Computed values

ScAl5N6 (R32)
functional: DFT (LDA)
computed smallest direct gap: 3.233 eV

trigonal NiAgAl$_3$ (P3m1, #156), +3.6% equibiaxial strain in (0001)
functional: EAM (force field)
volume: 17.6 Å³ per atom

tetragonal HfPtS$_4$ (P$\bar{4}$m2, #115)
functional: SevenNet-0 (machine-learned potential)
lowest optical phonon at the zone centre (negative if imaginary): -50.09 cm⁻¹

trigonal ordered In$_{0.5}$Ga$_{0.5}$N (P3m1, #156)
functional: PET-OMAD-S (machine-learned potential)
remark: without LO-TO splitting
highest zone-center phonon frequency: 671 cm⁻¹

monoclinic SrSO$_3$ (P2$_1$/m, #11)
functional: DFT-r2SCAN
volume: 14.1 Å³ per atom

rhombohedral SnCdSeTe (R3m, #160)
functional: PET-OMAD-S (machine-learned potential)
remark: without LO-TO splitting
highest zone-center phonon frequency: 127 cm⁻¹

monoclinic Sn$_3$Ge$_4$SeTe$_6$ (Cm, #8)
functional: DFT-HSE06
computed smallest direct gap: 0.575 eV

cubic AgMo$_3$ (Pm$\bar{3}$m, #221)
functional: DFT-PBE
volume: 15.9 Å³ per atom